Calculated properties

| crystal | symmetry | case | method | remark | result |
|---|---|---|---|---|---|
| HfTiMn₄ | #216 | Zr_Ti, 1 out of 4 | N12 | - | electronic density of states near the Fermi level (within about 0.4 eV) 1.234 states/eV per atom; spin polarization near EF 22.16 %; M_tot per cell 10.71 μ_B; largest atomic spin magnetic moment 0.872 μ_B |
| PdPb2 | I4/mcm | - | r²SCAN | - | bulk modulus B0 74 GPa |
| Cs₂ZnSnTe₄(100) surface | #121 | thickness t = 4.5 Å | GGA-PBEsol | - | surface energy 0.20 J/m² |
| BaIrPtGa2 | P4/nmm | - | GGA-PBEsol | - | calculated band gap 0.00 eV |
| HgZn₃SeTe₃ | #160 | - | r²SCAN | - | length of lattice vector a 4.320 Å; c-axis lattice parameter 85.24 Å |
| Li2SrAg2P2 | R-3m | - | PET-MAD-S 1.6 (machine-learned potential) | - | volume per atom 18.5 Å³/atom |
| ZrPd₃Hg₄ | #139 | - | HSE | - | calculated band gap 0.00 eV |
| Mg₄Au₃Cu | #166 | - | HSE | - | calculated band gap 0.00 eV |
| PtMn | #123 | Si_Pt, 1 out of 16 | HISS | doubtful: the run may have ended in a false, metastable or unconverged electronic or spin state | electronic density of states near the Fermi level (within about 0.4 eV) 0.252 states/eV per atom; largest atomic spin magnetic moment 4.348 μ_B |
| La₃Ni₂Au₂ | #2 | - | SCAN+rVV10 | - | electronic density of states near the Fermi level (within about 0.4 eV) 0.707 states/eV per atom |
| Ga₂SbS₄(100) surface | #87 | thickness t = 7.2 Å | rev-vdW-DF2 | doubtful: it includes the strain energy of another functional's geometry | surface energy 0.30 J/m² |
| Pb₃Se₂Te(11-20) surface | #164 | thickness t = 6.6 Å | GGA-PBEsol | - | WF 4.37 eV |
| RuAl2 | Fddd | Hf substituting for Al, 1 in 16 | optB88-vdW | doubtful: it includes the strain energy of another functional's geometry | substitution energy E_sub 1.40 eV |
| potassium tetrachloridoferrate(III) (KFeCl₄) | #14 | (001) surface plane, thickness t = 14.6 Å | r²SCAN | - | net magnetization 0.83 Bohr magnetons per atom |
| aluminium arsenide (AlAs) | #136 | Se_As, 1 out of 16 | SOGGA | - | substitution energy E_sub 0.35 eV |
| scheelite-type CaMoO4 | I41/a | Lu substituting for Ca, 12.5% Lu | optPBE-vdW | - | M_tot per cell 0.983 μ_B; largest atomic spin magnetic moment 0.288 μ_B |
| RuRh₄Al₅(110) surface | #123 | thickness t = 4.2 Å | r2SCAN+SOC | - | electronic density of states near the Fermi level (within about 0.2 eV) 0.618 states/eV per atom |
| Mo9NiSi6 | C2 | neutral Si vacancy (next to 9 Mo and 1 Ni), 32-atom cell | r2SCAN+SOC | - | electronic density of states near the Fermi level (within about 0.4 eV) 0.603 states/eV per atom |
| ZnReF₆ | #148 | - | HSE | - | calculated band gap 3.95 eV |
| Fe₃Sn₄ | #12 | neutral Snᵢ, calculated in a cell of 28 atoms | HSE | - | electronic density of states near the Fermi level (within about 0.4 eV) 0.265 states/eV per atom; spin polarization near EF -7.25 %; M_tot per cell 0.439 μ_B; largest atomic spin magnetic moment 2.767 μ_B |
| CuAsF₅ | #15 | 2D slab, number of layers: 2 | r2SCAN+D3(BJ) | not the ground state; doubtful | electron effective mass 1.56 m0 |
| Co₂AlSi₂ | #164 | Mo_Al, 1 out of 6 | GGA-PBEsol | - | electronic density of states near the Fermi level (within about 0.4 eV) 0.364 states/eV per atom |
| AlGaGe₂S₆ | #149 | - | r2SCAN+D3(BJ) | - | E_f -0.68 eV per atom |
| CrTiSiN(11-20) surface | #160 | thickness t = 4.3 Å | GGA-PBEsol | - | WF 3.60 eV |
| FeZn₂ | #63 | - | SevenNet-l3i5 (machine-learned potential) | - | bulk modulus B0 100 GPa |
| YPdAs2 | C2/m | neutral As vacancy (4-fold site), 32-atom cell | HSE | doubtful: the cells may differ in a second way, such as a distortion that only some of them made, so their differences needn't come from the stated change | electronic density of states near the Fermi level (within about 0.4 eV) 0.469 states/eV per atom |
| CoNi2Ga6 | P-3m1 | Au substituting for Ni, 1 in 8 | r2SCAN+rVV10 | doubtful | substitution energy E_sub 0.32 eV |
| VMo₂(010) surface | #63 | thickness t = 13.0 Å | vdW-DF2 | - | WF 4.74 eV |
| Ca₂Ni₃AgSb₄ | #115 | Pt_Ag, 1 out of 4 | r²SCAN | - | substitution energy E_sub -1.03 eV |
| La₂GaN₃(001) surface | #15 | thickness t = 5.9 Å | MS-B86bl | - | electron affinity 1.84 eV |
| CdZn₃S₂Se₂ | #6 | - | evGW0@r2SCAN | - | calculated largest Eg near the Fermi energy 2.571 eV; calculated energy gap between occupied and unoccupied states 2.571 eV |
| rock-salt uranium monoarsenide(001) surface | - | thickness t = 17.1 Å | MACE-MPA-0 (machine-learned potential) | - | surface energy 0.94 J/m² |